Calculated properties

- Y2TeSe (P63/mmc): SG4 density of states within about 0.4 eV of the Fermi level 0.372 states/eV per atom
- Ti4CrCN4 (C2/m), neutral N vacancy (next to 1 Cr and 5 Ti), 30-atom cell: DFT (PBEsol) (remark: not the ground state) density of states within about 0.4 eV of the Fermi level 0.434 states/eV per atom, spin polarisation near the Fermi level 0.00 %, net spin moment of the cell 4.458 μB, largest spin moment on one atom 1.672 μB